First-principles data

formula  symmetry  system  theory  remark  electron effective mass [electron masses]
O3SiZn  R32  -  DFT (PBE)  -  0.30
Cu2O7V2  C2/m  -  PBE+U  -  2.22
C4Si3Sn  Amm2  -  GFN1-xTB (tight binding)  -  0.42
BaSrZr2O6  P4/mmm  -  r2SCAN meta-GGA  -  0.51
CdPb3Se4  C2/m  ε_biax = +3% in the (100) plane  rSCAN  -  0.22
AgO3Ta  R-3c  uniaxially strained by +1.5% along [0001]  DFT (PBEsol)  -  0.45
HfO6PbSnTi  F-43m  -  DFT (PBEsol)  -  0.25
HfSnS4  P3m1  -  GLLB-SC  -  0.59
NaCl-type BaSe  -  -  r2SCAN meta-GGA  -  0.42
Sc3InAl2N6  C2  -1% uniaxial strain along [001]  r2SCAN meta-GGA  -  0.49
Al2GaN4Y  P3m1  -  DFT (PBEsol)  -  0.23
AlBiFe2O6  R3  uniaxially strained by +3% along [0001]  DFT (PBEsol)  doubtful  1.73
InYbAl2O6  P-3m1  at 10 GPa  DFT (PBEsol)  -  0.40
K3Nb2O9Ta  Amm2  -  r2SCAN meta-GGA  -  0.51
In2Ga3Al3N8  Pm  -2% biaxial strain in the (001) plane  DFT (PBEsol)  -  0.19
AuTe2Y  P3m1  -  revPBE  doubtful: the gap is so narrow that the bands may be inverted  0.04